* Au2AgZn (P4/mmm, no. 123): DFT-HSE06 enthalpy of formation -0.17 eV per atom
* Li2HfCl6 (R-3): LDA (VWN) (remark: doubtful) CBM effective mass 2.60 m_0